Computed values

We ran revPBE+D3 on Cu<sub>2</sub>Mg in Fd-3m, cubic and found that its longitudinal sound velocity is 5.38 km s⁻¹, its transverse sound velocity v<sub>t</sub> is 2.84 km s⁻¹ and its Θ<sub>D</sub> is 397 K. In the lab, it shows a Debye temperature of 332 K (C15).